formula & symmetry & case & functional & remark & result \\
\hline
Er$_2$Ni$_2$Sn & P4/mbm, #127 & - & anisotropic Eliashberg theory in r2SCAN & - & superconducting temperature by anisotropic Eliashberg theory in r2SCAN 0.2 K \\
FeSi-type ruthenium monosilicide & P2$_1$3, #198 & temperature: 600 & a constant relaxation time in r2SCAN with spin-orbit coupling & - & Seebeck coefficient without doping at 600 K -68 μV/K \\
TlAgO$_2$ & R$\bar{3}$m, #166 & temperature: 300 & DFT-HSE06 & - & lattice thermal conductivity in its best direction at 300 K by the Boltzmann equation in HSE06 11.60 W/(m K); mean lattice thermal conductivity with one isotope of each element at 300 K by the Boltzmann equation in HSE06 8.24 W/(m K); share of the heat-carrying phonons' scattering that is by four-phonon collisions at 300 K by the Boltzmann equation in HSE06 18.5 %; free path beyond which half of the heat is carried at 300 K by the Boltzmann equation in HSE06 45.8 nm; lattice thermal conductivity along a at 300 K by the Boltzmann equation in HSE06 6.52 W/(m K); lattice thermal conductivity along b at 300 K by the Boltzmann equation in HSE06 6.52 W/(m K) \\
Ag$_2$SiTe$_2$Se & Cmc2$_1$, #36 & temperature: 300, bands: hse06, carriers: holes, doping: 19 & AMSET without the carriers' screening of phonons (r2SCAN's bands fitted to HSE06's, with spin-orbit coupling) & - & Seebeck coefficient with 10¹⁹ holes per cm³ at 300 K by AMSET 306 μV/K; peak power factor with holes at 300 K by AMSET 6.9 μW/(cm K²); peak power factor with holes at 300 K by AMSET along the best axis 11.0 μW/(cm K²); ratio of the best axis's peak power factor with holes at 300 K by AMSET to the worst axis's at that doping 2.6; peak figure of merit with holes at 300 K for an assumed lattice 0.18 \\
RbAu$_4$Zn$_4$ & I4/m, #87 & - & DFT-r2SCAN & - & energy of formation -0.28 eV/atom \\
HoScOs & P-62m & - & DFT-r2SCAN & - & bulk modulus 110 GPa \\
InAlTe$_3$ & Cc, #9 & - & HSEsol & without LO-TO splitting & top optical phonon 356 cm-1 \\
Nb$_2$BN & Cmcm, #63 & - & DFT-PBEsol & - & calculated band gap 0.00 eV \\
gadolinium chromium borate (GdCr$_3$(BO$_3$)$_4$) & R32, #155 & - & r2SCAN+U & - & volume 9.8 Å³/atom \\
PrNi4As2 & P42/mnm & - & DFT-r2SCAN & - & bulk modulus 150 GPa \\
HoTaO4 & C2/c & - & DFT-r2SCAN & 4f moments left out & net moment 0.00 μB/atom \\
Na$_2$TiTeO$_6$ & R3, #146 & - & r2SCANh, of the electrons alone, at long wavelengths & - & birefringence 0.318; refractive index 1.847 \\
chalcopyrite copper aluminum sulfide & - & - & ensemble Monte Carlo (on r2SCAN's valleys corrected by HSE06) & - & fall of the electrons' velocity between the field of its maximum and twice that field 9 %; maximum drift velocity of electrons 1.18 10⁷ cm/s; field at which electrons reach 90% of their maximum velocity 59 kV/cm; electron mobility along the field by Monte Carlo 430 cm²/(V s); mean energy of electrons at 100 kV/cm 0.141 eV; mean velocity of electrons over their first 50 nm at 100 kV/cm 1.23 10⁷ cm/s \\
scheelite SrWO4 & I41/a & - & HSE06 with spin-orbit coupling where it matters, over all directions & - & mean electron mass 3.26 m_e \\
1T-hafnium ditelluride & - & - & r2SCAN+rVV10 & - & density 7.78 g/cm³; energy above competing phases -125 meV/atom; cohesive energy 4.88 eV/atom; states at Fermi level 0.12 per eV per atom \\
thorium orthosilicate (ThSiO$_4$) & I4$_1$/amd, #141 & (100) slab & DFT-r2SCAN & - & ionization energy 7.13 eV \\
stannite Cu$_2$CdSiTe$_4$ & - & - & HSE06 with spin-orbit coupling, on the junction's k-mesh & - & calculated band gap of the junction's crystal, with spin-orbit coupling 1.07 eV \\
orthorhombic Y2TiO5 & Pnma & (010) surface & DFT-r2SCAN & - & surface energy 1.17 J/m2 \\
BaBS$_3$(021) slab & P2$_1$/c, #14 & - & DFT-r2SCAN & - & surface energy 0.29 J/m2 \\
Y$_5$InSe$_4$ & I4/m, #87 & - & r2SCAN+rVV10 & - & volume 24.9 Å³/atom \\
KNi$_4$P$_2$ & R$\bar{3}$m, #166 & - & DFT-r2SCAN & - & net moment 0.00 μB/atom \\
MgFeGe2O6 & C2/c & temperature: 300 & r2SCAN+U & without scattering by spins & lattice thermal conductivity in its best direction at 300 K by the Boltzmann equation in r2SCAN+U 12.43 W/(m K); mean lattice thermal conductivity with one isotope of each element at 300 K by the Boltzmann equation in r2SCAN+U 8.94 W/(m K); lattice thermal conductivity along a at 300 K by the Boltzmann equation in r2SCAN+U 7.31 W/(m K); lattice thermal conductivity along b at 300 K by the Boltzmann equation in r2SCAN+U 7.18 W/(m K); lattice thermal conductivity along c at 300 K by the Boltzmann equation in r2SCAN+U 11.07 W/(m K) \\
Er$_5$CuS$_4$ & C2/m, #12 & - & r2SCAN+rVV10 & - & volume 20.4 Å³/atom \\
Sc$_{10}$Ga$_3$Sb$_3$ & P$\bar{6}$2m, #189 & - & DFT-r2SCAN & - & density 4.85 g/cm³; energy above competing phases -4 meV/atom; cohesive energy 4.33 eV/atom; states at Fermi level 0.56 per eV per atom \\
PrCuZn & Pnma, #62 & - & phonons alone in r2SCAN, at 300 K & - & mean free path of electrons at 300 K in r2SCAN, with any correction for spin-orbit coupling 3.0 nm; phonon-limited resistivity at 300 K in r2SCAN, with any correction for spin-orbit coupling 74.89 μΩ cm \\
Tl$_2$Cu$_3$GaSe$_4$ & C222, #21 & - & r2SCAN+rVV10 & - & calculated least direct gap 0.46 eV \\
trirutile-type nickel tantalate & - & - & r2SCAN+U & - & free path beyond which half of the heat is carried at 300 K by the Boltzmann equation in r2SCAN+U 16.5 nm; share of the heat-carrying phonons' scattering that is by four-phonon collisions at 300 K by the Boltzmann equation in r2SCAN+U 15.0 % \\
La2Ni2Cd3 & Cmmm & - & isotropic Eliashberg theory in r2SCAN & - & superconducting temperature by isotropic Eliashberg theory in r2SCAN, with any correction for spin-orbit coupling 2.1 K \\
La2Sc2O & P-3m1 & (01-11) surface & DFT-r2SCAN & - & surface energy 0.78 J/m2 \\
Mn$_2$Ge$_3$O$_8$ & P4$_3$32, #212 & temperature: 300 & r2SCAN+U & without scattering by spins & lattice thermal conductivity in its best direction at 300 K by the Boltzmann equation in r2SCAN+U 7.34 W/(m K); mean lattice thermal conductivity with one isotope of each element at 300 K by the Boltzmann equation in r2SCAN+U 7.38 W/(m K); lattice thermal conductivity along a at 300 K by the Boltzmann equation in r2SCAN+U 7.34 W/(m K); lattice thermal conductivity along b at 300 K by the Boltzmann equation in r2SCAN+U 7.34 W/(m K); lattice thermal conductivity along c at 300 K by the Boltzmann equation in r2SCAN+U 7.34 W/(m K) \\
BaSr2UN4 & Fmm2 & - & DFT-HSE06 & - & calculated band gap 2.26 eV \\
BaCaFeN$_2$ & C2/m, #12 & - & DFT-HSE06 & - & calculated least direct gap 1.73 eV \\